DFT results

r2SCAN with hybrid band edges predicts that amorphous TiO1.71N0.19 on top of 4H-SiC (remark: a learned potential made the glass) has a hole tunneling barrier of 1.411 eV.
r2SCAN meta-GGA predicts that an a-SiO2/mostly crystalline HfO2 interface with a 75/25 Ba/Lu mixed-oxide layer (remark: a learned potential made the glass) has a ΔVth of -1.091 V, an added stack thickness Δt of 2.914 Å and an excess energy per cation over the crystalline oxide of -1.173 eV.
r2SCAN+rVV10 gives the tetragonal Ca4As2O(001)/monoclinic Ba3P14(010) interface a work of interfacial separation of 0.42 J/m², a minimum distance across the interface d_min of 2.31 Å and an interfacial dipole shift of -1.25 eV.
r2SCAN+rVV10 with HSE06 band edges predicts that P4/mcc NbTe4(100) on F-43m ErAuSn(110) (remark: this method failed a lab check: a barrier's change between two metals on one substrate; 4f levels left out) has a Schottky barrier to the conduction band of 0.15 eV and a Schottky barrier to the valence band of -0.13 eV.
r2SCAN+rVV10 gives the tetragonal Ti5Te4(110)/monoclinic InTaO4(010) interface (remark: this method failed a lab check: work of separation) a work of interfacial separation of 1.12 J/m².
r2SCAN+rVV10 predicts that the rhombohedral Bi2GeTe4(0001)/rhombohedral SrUO4(01-12) interface has a work of interfacial separation of 0.31 J/m², a minimum distance across the interface d_min of 3.09 Å and an interfacial dipole shift of -0.02 eV.
r2SCAN meta-GGA gives amorphous Zn0.9Hf0.1O0.67N0.29 on GaN (remark: a learned potential made the glass) an insulator density of 5.742 g/cm³ and an optical permittivity of the dielectric of 4.845.
r2SCAN+rVV10 gives the Bi(0001)–Ti-ended PbTiO3(100) interface (remark: this method failed a lab check: a work of adhesion's change between two substrates) a work of separation (WoS) of 0.42 J/m² and a min(W_sep, 2γ_metal) of 0.42 J/m².
r2SCAN+rVV10 with HSE06 band edges predicts that R-3m Ca2AsI(10-14) on I4/mmm Ca4As2O(001) has a valence band step from Ca4As2O to Ca2AsI of 0.02 eV and a conduction band step from Ca4As2O to Ca2AsI of 0.26 eV.
r2SCAN+rVV10 with HSE06 band edges predicts that a rhombohedral Ni3Se2(01-12)/tetragonal CdGeAs2(101) stack (remark: this method failed a lab check: a barrier's change between two metals on one substrate) has a Schottky barrier to the conduction band of 0.17 eV and a Schottky barrier to the valence band of 0.28 eV.
r2SCAN+rVV10 gives the cubic ErMg(110)/cubic SiGe(110) interface a minimum distance across the interface d_min of 2.73 Å and an interfacial dipole shift of -1.13 eV.
r2SCAN+rVV10 predicts that the HfN(100)–monolayer h-BN interface has a work of adhesion W_adh for rigid separation of 0.485 J/m², a monolayer–substrate separation of 3.145 Å, a contact work function of 2.197 eV and a vacuum level shift on adding the 2D layer of -0.454 eV.
HSE06 with spin–orbit coupling gives the In0.125Al0.75Ga0.125N/AlGaN (Al fraction 0.125) heterojunction, coherently strained to (0001)-oriented GaN (remark: this method failed a lab check: barrier for holes) a valence band step from Al0.125Ga0.875N to In0.125Al0.75Ga0.125N of -0.280 eV.
r2SCAN+rVV10 with HSE06 band edges gives I41/amd NbBO4(110) on Fm-3m GeTe(100) a valence band step from GeTe to NbBO4 of -4.16 eV and a conduction band step from GeTe to NbBO4 of -0.14 eV.
r2SCAN+rVV10 gives the rhombohedral NiS(10-11)/cubic MgAl2O4(111) interface (remark: this method failed a lab check: work of separation) a work of interfacial separation of 1.65 J/m².
r2SCAN meta-GGA gives amorphous Hf0.8Sm0.2O1.9 on top of GaN (remark: a learned potential made the glass) an insulator density of 8.868 g/cm³ and an optical permittivity of the dielectric of 4.170.
r2SCAN+rVV10 gives the hexagonal Sr(10-11)/orthorhombic SiB3(010) interface (remark: this method failed a lab check: work of separation) a work of interfacial separation of 2.37 J/m².
r2SCAN+rVV10 gives In(101) on Al-ended AlB2(0001) (aluminium diboride structure) a work of separation (WoS) of 1.12 J/m², a min(W_sep, 2γ_metal) of 1.03 J/m², a wetting angle θ of 0 ° and an equilibrium interfacial distance d0 of 2.44 Å.
r2SCAN+rVV10 gives the tetragonal CdSnP2(100)/tetragonal ZnSnP2(100) heterojunction, lattice match 2 (remark: not checked against measurements) a valence band step from ZnSnP2 to CdSnP2 of -0.07 eV and a conduction band step from ZnSnP2 to CdSnP2 of -0.53 eV.
r2SCAN+rVV10 gives Cmcm Pd3S(110) on C2/c ZrMo2O8(001) (remark: this method failed a lab check: work of separation) a work of interfacial separation of 0.96 J/m².
r2SCAN+rVV10 gives Fm-3m ThGe(100) on Pnma NiSi(111) a work of interfacial separation of 2.76 J/m², a minimum distance across the interface d_min of 2.32 Å and a contact potential difference Φ(ThGe) − Φ(NiSi) of -0.59 eV.
r2SCAN with HSE06 band edges predicts that FeAl on BP(001) (remark: this method failed a lab check: a barrier's change between two contacts on one III–V crystal; this method failed a lab check: a barrier's change between two nitrides or other such compounds on Si or Ge) has a Schottky barrier to the conduction band of 1.07 eV and a Schottky barrier to the valence band of 0.88 eV.
r2SCAN with HSE06 band edges predicts that ScRh3 on a Ge(100) substrate (remark: this method failed its lab check) has a Schottky barrier to the conduction band of 0.50 eV and a Schottky barrier to the valence band of 0.15 eV.
r2SCAN+rVV10 predicts that the Al(111)–β-gallia-type Al2O3(100) interface has an equilibrium interfacial distance d0 of 2.84 Å.